HfH(cyclo[CCHCHCHCH])Cl adsorbed on Hf/N-terminated HfN(100)
functional: rev-vdW-DF2
shortest bond from adsorbate Hf to surface N: 2.18 Å
shortest bond from adsorbate Hf to surface Hf: 3.18 Å
shortest bond from adsorbate C to surface Hf: 2.30 Å
shortest bond from adsorbate Cl to surface Hf: 2.68 Å
shortest bond from adsorbate H to surface Hf: 2.02 Å
longest Hf-C bond length within the adsorbate: 2.55 Å